Calculations on Ta8MoN9 in R3m (element: N) with r²SCAN, initial state alone yield a site-averaged N 1s BE (initial-state approximation) of 398.24 eV and a range of initial-state N 1s binding energies across sites of 0.12 eV.
With r²SCAN, initial state alone, we obtain for MgHf2N3 in Immm (element: N) a site-averaged N 1s BE (initial-state approximation) of 396.88 eV and a range of initial-state N 1s binding energies across sites of 0.14 eV.